Computed values

At the LDA+SOC level, Au3FrS2 (No. 164) shows a formation enthalpy of -0.43 eV atom⁻¹.
According to vdW-DF, Pb4Mg2S5Se (No. 25) has a formation enthalpy of -0.97 eV atom⁻¹.
According to GGA-PBEsol, Ta4Nb2Mo3W3 (I4/mmm) has a formation enthalpy of -0.13 eV atom⁻¹.
At the DFT-LDA level, NbTaAgLiO6 (No. 146) shows a formation enthalpy of -2.61 eV atom⁻¹.
At the r2SCAN+D3(BJ)-ATM level, Ti2ZrHfN4 (No. 47) (remark: doubtful: it includes the strain energy of another functional's geometry) shows a formation enthalpy of -1.94 eV atom⁻¹.
According to vdW-DF3-opt2, In5Cd (No. 123) has a formation enthalpy of 0.01 eV atom⁻¹.
At the r2SCAN meta-GGA level, HfSn2SiO8 (No. 44) shows a formation enthalpy of -2.48 eV atom⁻¹.
At the HSE06 hybrid DFT level, Al4Cu5W (No. 123) (remark: doubtful: it includes the strain energy of another functional's geometry) shows a formation enthalpy of -0.04 eV atom⁻¹.
At the WC level, La2AgIn3 (P3m1) shows a formation enthalpy of -0.55 eV atom⁻¹.
According to r2SCAN meta-GGA, Co2BaC2 (No. 139) has a formation enthalpy of -0.04 eV atom⁻¹.
According to r2SCAN+D3(BJ), ScGeSe3 (No. 148) has a formation enthalpy of -1.13 eV atom⁻¹.
At the RPA@r2SCAN level, Y2O3 (No. 194) shows a formation enthalpy of -3.79 eV atom⁻¹. Experiment gives Y2O3 (Ia-3) a formation enthalpy of -1907 kJ/mol (298 K).
At the r2SCAN+rVV10 level, AlPtFeMn (No. 216) shows a formation enthalpy of -0.48 eV atom⁻¹.
According to BEEF-vdW, WNbTe4 (No. 10) has a formation enthalpy of -0.12 eV atom⁻¹.
At the rSCAN level, Mo2ZrN (No. 129) (remark: doubtful: it includes the strain energy of another functional's geometry) shows a formation enthalpy of -0.96 eV atom⁻¹.
At the optPBE-vdW level, In2S2Te (No. 109) shows a formation enthalpy of -0.54 eV atom⁻¹.
According to LAK, PtRh2V (No. 123) has a formation enthalpy of -0.44 eV atom⁻¹.
At the rSCAN level, PtNb (No. 129) shows a formation enthalpy of -0.45 eV atom⁻¹.
According to PBEsol+SOC, ScTiCu (P4/nmm) (remark: doubtful: it includes the strain energy of another functional's geometry) has a formation enthalpy of -0.10 eV atom⁻¹.
According to GGA-PBEsol, Al5Ga2As2Sb5 (No. 160) has a formation enthalpy of -0.18 eV atom⁻¹.
At the SevenNet-l3i5 (machine-learned potential) level, W5Mo3 (No. 5) shows a formation enthalpy of -0.03 eV atom⁻¹.
According to PET-OMAD-S (machine-learned potential), Ti2MoAl (P42/mmc) has a formation enthalpy of -0.24 eV atom⁻¹.
At the GGA-PBEsol level, Ru4VZr3 (No. 229) shows a formation enthalpy of -0.45 eV atom⁻¹.
According to DFT-LDA, AgAlSe2 (R-3m) has a formation enthalpy of -0.52 eV atom⁻¹.
According to PET-OMat-S (machine-learned potential), Pt3W2 (No. 139) has a formation enthalpy of -0.25 eV atom⁻¹.
According to AM05, Zn4YMg (No. 191) has a formation enthalpy of -0.29 eV atom⁻¹.
According to PET-OMAD-S (machine-learned potential), AlRh2Nb (No. 123) has a formation enthalpy of -0.77 eV atom⁻¹.
At the PET-OMat-S (machine-learned potential) level, Cu2In4SbPSe4 (C222) shows a formation enthalpy of -0.32 eV atom⁻¹.
At the HSE06 hybrid DFT level, VTiHfN3 (No. 44) (remark: doubtful: a missing or small moment may come from starting with too little spin, or none) shows a formation enthalpy of -1.51 eV atom⁻¹.
According to r2SCAN+D3(BJ), Al3Ga5TeSe7 (No. 156) has a formation enthalpy of -0.69 eV atom⁻¹.
According to r2SCAN+D4, InCuBe2S4 (No. 121) has a formation enthalpy of -0.95 eV atom⁻¹.
According to r2SCAN+SOC, Zn5S3TeSe (No. 1) (remark: doubtful: it includes the strain energy of another functional's geometry) has a formation enthalpy of -0.85 eV atom⁻¹.